{"formula": "BaInZnGa2", "sg": "F222", "xc": "OFR2", "near-Fermi-level density of states (DOS, window half-width ≈ 0.4 eV) [states/eV per atom]": 0.323}
{"formula": "monoclinic Ca1 Cd2 Pt4 Y3", "sg": "C2, No. 5", "xc": "r2SCAN+SOC", "remark": "doubtful: it includes the strain energy of another functional's geometry", "mixing energy relative to Ca2Pt2Cd and Y2Pt2Cd in the Immm structure [meV/atom]": -1.489}
{"formula": "Cu2Al3", "sg": "P-3m1", "xc": "r²SCAN", "minimum optical phonon frequency ω_min at the Γ point (imaginary modes negative) [1/cm]": 129.8}
{"formula": "trigonal C1 In1 V1 Zr1", "sg": "P-3m1, No. 164", "xc": "PBEsol", "remark": "without LO-TO splitting", "highest-frequency Γ mode without LO–TO splitting [1/cm]": 650}
{"formula": "monoclinic Hf1 Pd10 Ta1", "sg": "C2/m, No. 12", "xc": "r2SCAN+SOC", "average volume per atom [Å3/atom]": 15.3}
{"formula": "tetragonal In1 N2 Sc1", "sg": "P4/nmm, No. 129", "xc": "LDA", "electron effective mass [mₑ]": 0.29}
{"formula": "rhombohedral S2 Sb2 Se1", "sg": "R-3m, No. 166", "case": "-0.75% (0001) biaxial strain", "xc": "HSE06+D3", "minimum optical phonon frequency ω_min at the Γ point (imaginary modes negative) [1/cm]": 55.76}
{"formula": "trigonal Cu1 Ni1 Rh1", "sg": "P3m1, No. 156", "xc": "WC", "total magnetic moment per atom [μB/atom]": 0.36}